{"compound": "monoclinic HfO2", "space_group": "P21/c", "system": "Ba on Hf's site next to interstitial Cu, charge -3, atom: O with 1 Cu at 1.98 Å, 2 Hf at 2.03 to 2.11 Å, 1 O at 2.55 Å and 1 Ba at 2.59 Å, 2.0 Å from the defect", "method": "r²SCAN", "Bader charge of O (ground state) [e]": -1.26, "change in the Bader charge of O (from the perfect crystal) [e]": 0.04}